* rhombohedral Bi1 O6 Y3 [R-3, rhombohedral]: r2SCAN Y–O nearest-neighbor distance 2.22 Å, Bi–O nearest-neighbor distance 2.33 Å